Computed values

Calculations on a Pt atom (bonded to 9 Pt at 2.69 to 2.83 Å; in the electrode's outer plane) in a stack of amorphous SiO2 between Pt(111) electrodes with r2SCAN ΔSCF (remark: atoms' shifts narrowly missed their lab check; one small model of the interface; the stack has a lower, rebuilt form) yield a Pt 4f BE shift vs. the electrode-interior average of -0.41 eV.
Calculations on a Pt atom (bonded to 1 O at 2.08 Å and 9 Pt at 2.72 to 2.98 Å; in the electrode's outer plane) in a stack of Pt(111)/a-Al2O3/Pt(111) with r2SCAN ΔSCF (remark: atoms' shifts narrowly missed their lab check; one small model of the interface) yield a Pt 4f BE shift vs. the electrode-interior average of 0.15 eV.
Calculations on a Pt atom (bonded to 9 Pt at 2.66 to 2.87 Å; in the electrode's outer plane) in a stack of monoclinic HfO2(010) between Pt(111) electrodes with PBEsol ΔSCF on r2SCAN geometries (remark: atoms' shifts narrowly missed their lab check; one small model of the interface) yield a Pt 4f BE shift vs. the electrode-interior average of -0.15 eV, an initial-state (IS) term of the Pt 4f core-level shift (CLS) with the mean line inside the electrode set to zero of -0.28 eV and a final-state relaxation contribution to the Pt 4f binding-energy shift with respect to the average line inside the electrode of 0.13 eV.